First-principles data

With harmonic transition-state theory on RPBE//rev-vdW-DF2, we obtain for the reaction C2H2* → 2 CH* on Al-terminated θ-CuAl2(001) precovered with 5.5 N per nm² (surface cell area 1.46 nm²) (remark: the barrier may be too high, as the path starts above the reactants' lowest state; the surface itself rearranges; the layer rearranges into a higher form than its reference, and a lower one may exist; any barrier to entering the layer is left out) a base-10 logarithm of the reaction probability per incident gas molecule at 300 °C, if not blocked by the layer of -1.6.